## Cr2SnSi3 (space group C2)
PBEsol results
remark: doubtful: the cell and its end members may not have kept one structure
mixing energy relative to CrSi2 and CrSn2 in the Fddd structure: 202.2 meV atom⁻¹